| compound | symmetry | system | method | remark | distance from the Cl atom to its nearest neighbour, Zn (charge +1) [Å] |
|---|---|---|---|---|---|
| Zn4SeS3 | P-43m | interstitial Cl atom (Cl(i)), ordered alloy | DFT (r2SCAN) | the guest may have taken a host atom's site | 2.37 |